Calculated properties

1. La-Ga-Sn compound La3Ga2Sn3 (Cmcm): r²SCAN ⟨V_Bader⟩(La) 24.7 Å³, ⟨V_Bader⟩(Ga) 25.7 Å³, ⟨V_Bader⟩(Sn) 31.4 Å³